DFT results

ferroelectric orthorhombic hafnium(IV) oxide, W(Hf) center / DD-RSH-CAM / spectral width of the emission at room temperature (e⁻ capture, initial q = +2): 0.70 eV
gaseous Pt(PF3)4, 10 Pa in 100 Pa of N2 / unimolecular rate theory on r2SCAN-D4//PBE0-D3(BJ) (remark: the same calculation in ωB97M-V missed its lab check on main-group rates) / log10 of the upper limit to the total single-step unimolecular decomposition rate in s⁻¹ at 100 °C: 3.6 / log10 of the upper limit to the total single-step unimolecular decomposition rate in s⁻¹ at 200 °C: 5.9 / log10 of the upper limit to the total single-step unimolecular decomposition rate in s⁻¹ at 300 °C: 6.5 / log10 of the upper limit to the total single-step unimolecular decomposition rate in s⁻¹ at 400 °C: 6.7
clean W(110), ordered monolayer of the thiol C4H10S (R-SH → RS* + ½ H2, R = butyl) / optB88-vdW on rev-vdW-DF2 geometries (remark: this kind of calculation missed its lab check) / surface coverage that minimizes the energy per molecule (out of 3.54, 4.04 and 4.72): 3.54 molecules/nm²
gas-phase dissociative ionization e⁻ + Se(iPr)Cl → Se(iPr)⁺ + Cl + 2 e⁻ / ωB97M-V//ωB97X-D3(BJ) (remark: not checked against measurements) / Eth (thermochemical, 0 K): 11.24 eV
atomic Cl adsorbed on amorphous SiO2 with 2.1 OSiMe3 and 2.1 OH per nm², surface concentration 0.69E14 cm-2 / r2SCAN+rVV10 (remark: distant slab atoms move, so it may depend on the cell's size; one small patch, and a learned potential made the glass; the surface is metastable, as it has a lower form; at best metastable, as a reacted form is lower in r2SCAN+rVV10) / length of the shortest O-H···Cl H-bond, measured from the surface H atom to the acceptor: 2.18 angstrom
monoclinic InGaZnO4 (indium gallium zinc oxide) (P2/m), V(O)–Mg(Zn) center, cation-ordered structure, O site coordinated by 3 In + 1 Zn (mean distance 2.12 Å), total magnetic moment 0 μB for q = +2 and 1 μB for q = +1 / DD-r2SCAN (remark: one charge is never the lowest (negative U); the pair isn't bound at some charges; such barriers missed their lab check, and real ones can be far lower) / classical hole-capture energy barrier from the crossing of the configuration-coordinate curves, initial charge +1: 1.17 eV
substrate-free HfO2 film 6 cation layers thick, cut parallel to the (101) plane of the tetragonal P42/nmc crystal, indexed on a 3.6 × 3.6 × 5.2 Å cell, bare, doped with 1 La for Hf and 1 F for O per 45 Å² cell, dopants in the middle layers / LDA on r2SCAN+rVV10 geometries (remark: not checked against measurements; the doped film is only metastable) / solution energy (taking up hexagonal La2O3 and HF and giving off monoclinic HfO2 and H2O): -0.788 eV per La / absolute difference in vacuum-level step between the doped and undoped films: 0.26 eV
Si2N2O (Cmc21), Fe on Si's site, in its lowest form at each charge / DD-r2SCAN (remark: the supercell may bias an open shell's anisotropy; not checked against measurements) / P_min (q = -1, EF at VBM), lowest principal value of the elastic dipole tensor Pij (P > 0 for expansion): 7.3 eV / intermediate principal value of the elastic dipole tensor (positive = expansive) for charge state -1, Fermi level at the VBM: 11.3 eV / P_max(q = -1, EF = E_VBM), largest eigenvalue of the elastic dipole tensor (positive = expansion): 14.4 eV
In2O3 (amorphous), O atom (bonded to 4 In; 3.65 Å from the defect) at an O vacancy holding one H (charge +1; as H on metal; the missing O was bonded to 4 In; nearest metals In at 2.2 Å, In at 2.2 Å, In at 2.4 Å, In at 2.6 Å and In at 3.6 Å) / r2SCAN (remark: such values missed their lab check; a learned potential made the glass; includes a lasting rearrangement of the glass) / C_Q(¹⁷O): -1.69 MHz / electric field gradient asymmetry parameter: 0.51
gas-phase ion-pair formation e⁻ + V(O)Me2 → VMe2⁺ (rearranged) + O⁻ + e⁻ / CCSD(T)//ωB97X-D3(BJ) (remark: not checked against measurements; some of this molecule's thresholds have a large triples correction) / Eth (thermochemical, 0 K): 12.11 eV
rock-salt magnesium monoxide, P(O) center, lowest-energy configuration for each charge state / HSE06 (remark: not checked against measurements) / acceptor ionization energy (0/1-): 3.14 eV / ∂(ε(0/-1) − E_VBM)/∂P: 26 meV/GPa / pressure coefficient of the (0/-1) transition level relative to the conduction band, as depth below the CBM: 39 meV/GPa
clean Ru(0001), HfCl4 adsorbed on a full inhibitor layer of trimethylamine (bound by NMe3 → C3H8N* + ½ H2; 3.2 per nm²), lateral cell area 1.57 nm², under 10 Pa of gas / transition-state theory on rev-vdW-DF2//r2SCAN+rVV10 (remark: not checked against measurements; it binds more strongly between the inhibitors; rates may be too high at low temperature; with estimated vibrations) / lg θeq for molecular adsorption at 250 °C, with no reactions considered: -9.8
amorphous In-Ga-Zn oxide (In:Ga:Zn = 5:1:3), In atom (bonded to 5 O; 3.88 Å from the defect) at interstitial H (charge -1; as a hydroxyl; nearest metals Zn at 2.4 Å, In at 2.6 Å, In at 2.7 Å, In at 2.7 Å and In at 2.8 Å) / r2SCAN (remark: not checked against measurements; a learned potential made the glass; it may ionize in a larger cell; metals trap two of the electrons, and in HSE06 such forms are almost never as stable as charge +1; without the cell's charged background, about 0.2 eV higher per unit of positive charge; with the core hole its sign may differ) / initial-state In 1s core-level shift (CLS) from the mean In binding energy in the defect-free film: 0.30 eV / defect-induced initial-state shift in the In 1s binding energy of the same atom: 0.14 eV
wurtzite GaN alloyed with Ca and Ta at 33.3% and 16.7% of the cation sites, respectively, unstressed, disorder represented by a single Ga24Ca16Ta8N48 quasirandom cell / HSE06 (remark: this method missed its lab check) / calculated VBM–CBM gap (counting any defect levels): 2.03 eV
the reaction Si2Cl6* → 2 SiCl3* on Si-terminated TiSi(210) (axes b < c < a) / RPBE//rev-vdW-DF2 (remark: DFT didn't follow the whole path) / apparent activation barrier, referenced to the gas-phase reactant: 1.26 eV
gas-phase reaction GaCl2(NC4H8) → GaCl2 + NC4H8, NC4H8: pyrrolidino / a collision-limit estimate on ωB97M-V//PBE0-D3(BJ) (remark: not checked against measurements) / log10(k∞,max/s⁻¹) at 200 °C: -13.4 / log10(k∞,max/s⁻¹) at 300 °C: -7.6 / log10(k∞,max/s⁻¹) at 400 °C: -3.5
gas-phase reaction e + Hf(SH)4 → Hf(SH)3⁻ + SH (dissociative attachment, rearranged anion) / r2SCAN-D4//ωB97X-D3(BJ) (remark: not checked against measurements) / Eth (thermochemical, 0 K): 0.61 eV
otherwise H-covered Si(110), band of the twist of SiH2 bonded to Ge and Si (mixed with the rock of SiH3 bonded to Si; one mode per cell) at the reacting site after the step Si2H6(g) → Si2H5* + H* (at two bonded surface atoms (bare Ge and bare Ge)), 1.3 nm² cell / PBEsol (remark: not checked against measurements; the product may have lower forms) / infrared band strength per cell for out-of-plane polarisation: 1.4 km/mol
CH3 on Al/Co-terminated CoAl(110) / detailed balance with unit sticking on optB88-vdW//rev-vdW-DF2 (remark: the same calculation in rev-vdW-DF2 missed its lab check on binding energies) / log₁₀ of the desorption rate coefficient in s⁻¹ at 200 °C: -5.8 / log₁₀ of the desorption rate coefficient in s⁻¹ at 300 °C: -1.9 / log₁₀ of the desorption rate coefficient in s⁻¹ at 400 °C: 0.8
gaseous Fe(iPr-fmd)2, iPr-fmd: N,N'-diisopropylformamidinato / ωB97M-V//PBE0-D3(BJ) / ΔET–Q (E_triplet − E_quintet): 31.9 kJ/mol
Cr3Si-type Nb3Si, structure optimized with r2SCAN / HSE06 (remark: the lattice has imaginary phonons at 295 K in one or more functionals) / ρ₀λ figure of merit in the constant-mean-free-path approximation: 9.70 ×10⁻¹⁶ Ω m²
bare NiAl(110), surface Ni atom (bonded to 6 Al and 4 Ni, and to Si of the adsorbate; 0.2 Å below the adsorbate-free surface's top heavy atom) beside reacted SiI4 (split into Si (on Al and Ni) and 4 × I (on Al and Ni)), coverage 1.08 per nm² / r2SCAN+rVV10 (remark: other products may be lower) / shortest Ni–Al bond length: 2.42 angstrom / max. Ni-Al bond distance: 2.49 angstrom / d_min(Ni–Ni): 2.80 angstrom / max. Ni-Ni bond distance: 2.84 angstrom / bond length between surface Ni and adsorbate Si: 2.20 angstrom
hexagonal LaPd2Al3 (P6/mmm), structure optimized with r2SCAN / LAK / Sharvin conductance per unit area through the (0001) plane: 0.443 ×10¹⁵ S/m² / Sharvin conductance per unit area through the (10-10) plane: 0.644 ×10¹⁵ S/m² / Sharvin conductance per unit area through the (11-20) plane: 0.658 ×10¹⁵ S/m² / Sharvin conductance per unit area through the (10-11) plane: 0.611 ×10¹⁵ S/m²
the aqueous cleavage of the Si-Si bond of SiH(OSiH3)(SiH3)-SiH3 (a cluster model of silicon's native oxide) by OH⁻, 3 further explicit waters, etchant at 1 mol/L, associative path / B3LYP-D4/C-PCM (remark: this method missed its lab check; rough, as its top isn't a saddle) / increase in Gibbs energy at 25 °C across the pair of points setting the barrier in ωB97M-V: 32.8 kJ/mol